Computed values

- CuMoTaV (space group No. 216): r2SCAN volume per atom 14.9 A^3/atom
- AtCa2P (space group No. 166): PBEsol static dielectric constant 12.8
- inverse Heusler Mn2RuSn (space group No. 216): PBEsol+DMFT largest local d moment surviving at long times in the paramagnet 3.647 μB, largest unscreened (instantaneous) d-shell local moment 3.790 μB
- Zn2Al3GaO8 (space group R-3m): PBEsol orientationally averaged electronic relative permittivity ε_r,∞ 3.666, directionally averaged long-wavelength refractive index 1.915, birefringence Δn (n_e − n_o) 0.030
- YCoGa5 (space group P4/mmm): MS2 electronic density of states near the Fermi level (within about 0.2 eV) 0.279 states/eV per atom
- Mg3SSe2 (space group No. 71), (001) biaxial strain, ε_∥ = +2%, ε_⊥ = 0: PBEsol theoretical smallest valence-to-conduction band gap at the same k-point 1.982 eV
- Cd2SSe (space group No. 141), under biaxial strain of +1.5% in the (001) plane: LDA electronic density of states near the Fermi level (within about 0.2 eV) 0.249 states/eV per atom, strain energy E_s 3.871 meV per atom, average in-plane stress (σ_xx + σ_yy)/2 (tensile > 0) 2.152 GPa
- WNbMoAl (space group P4mm): r2SCAN calculated density 10.26 g/cm^3, ⟨d_NN⟩ 2.755 Å, unit cell dimension a 3.323 Å, unit-cell parameter c 5.861 Å, ⟨d_NN⟩ (W site, 14-fold coordination) 2.938 Å